Computed values

r2SCAN+rVV10 predicts that the etch step (*CH2)2(*O)SiF + HF(g) + H2O(g) → (*CH2)(*O)SiF2 + *CH3 + H2O(g) (HF breaking the Si-C back bond, with H2O as the proton's relay; CH2 in place of two of the site's O neighbours) on OH-terminated α-cristobalite SiO2(101) (4.9 single silanols/nm²) (1.63 nm² supercell) has a r(Si-F) at the TS, bond formed of 1.68 Å, a r(O-H) at the TS, bond formed of 0.97 Å, a r(C-H) at the TS, bond formed of 1.34 Å, a F-H separation at the saddle point (bond broken in the reaction) of 2.25 Å, an O-H separation at the saddle point (bond broken in the reaction) of 1.31 Å and a Si-C separation at the saddle point (bond broken in the reaction) of 2.05 Å. r2SCAN+rVV10 predicts that the etch step (*Si)2(*SiCl)Si• + SF6(g) → (*Si)2(*SiCl)SiF + SF5(g) (the dangling bond taking F from SF6) on Si(100)(2×1) with two Cl atoms per dimer (one on each Si) (cell area 1.18 nm²) has a Si-F distance at the transition state (a bond that the reaction forms) of 2.21 Å, a scissile F–S bond length in the transition structure of 1.79 Å and a lower bound on the imaginary frequency of the transition state of 512 cm⁻¹. r2SCAN+rVV10 predicts that the etch step (*N)3SiF + HF(g) → (*N)2SiF2 + *NH (HF breaking the Si-N back bond) on a-Si3N4 (4.3 F nm⁻², 4.3 NH nm⁻²) (site: Si, initial bonds: F 1.58 Å, N 1.73 Å, N 1.77 Å, N 1.80 Å, bond broken: 1.80 Å, cell area: 1.16 nm²) (remark: one patch of a glass that a learned potential made; one site of one small amorphous model; the surface is metastable, as it has a lower form) has a Si-F distance at the transition state (a bond that the reaction forms) of 2.11 Å, a N-H distance at the transition state (a bond that the reaction forms) of 1.33 Å, a scissile F–H bond length in the transition structure of 1.11 Å, a scissile Si–N bond length in the transition structure of 1.95 Å and a lower bound on the imaginary frequency of the transition state of 485 cm⁻¹. r2SCAN+rVV10 predicts that the etch step (*Ge)(*GeH)(*Si)SiH + HF(g) → (*Ge)(*GeH)SiHF + *SiH (HF breaking the Si-Si back bond) on (2×1)-reconstructed Si0.5Ge0.5(100) surface with each dimer atom terminated by one hydrogen atom (initial d(Si–H) = 1.49 Å, d(Si–Si) = 2.36 Å, d(Si–Ge) = 2.40 and 2.45 Å at the reacting Si, 2.36 Å bond cleaved, 1.22 nm² supercell) (remark: one random arrangement of the alloy) has a Si-F distance at the transition state (a bond that the reaction forms) of 2.01 Å, a Si-H distance at the transition state (a bond that the reaction forms) of 1.69 Å, a scissile F–H bond length in the transition structure of 1.33 Å, a scissile Si–Si bond length in the transition-state geometry of 2.67 Å and a lower bound on the imaginary frequency of the transition state of 843 cm⁻¹.